Computed values

With PBEsol, we obtain for platinum replacing zinc in wurtzite zinc(II) oxide (neutral, 2 unpaired electrons, off-centre Pt) a closest Pt···O contact distance among O atoms adjacent to Pt or to its site before relaxation of 2.01 Å, a 2nd shortest Pt–O distance, counting neighbors of Pt and of its unrelaxed position of 2.08 Å and a platinum–oxygen separation for the 3rd to 4th closest O atoms in the combined coordination environment of Pt and its starting site of 2.25 Å.